Calculated properties

TiCu₅Au₄ [C2/m] was studied in LDA (remark: doubtful: it includes the strain energy of another functional's geometry), where its alloy formation enthalpy from the C2/m parent compounds TiAu₉ and TiCu₉ equals -35.69 meV/atom.